First-principles data

benzene adsorbed on bare Mo(110), coverage 0.89 per nm², intact by r²SCAN+rVV10 => shortest bond from adsorbate C to surface Mo 2.19 Å, largest change in C-C bond length on adsorption 0.067 Å, largest change in C-H bond length on adsorption 0.024 Å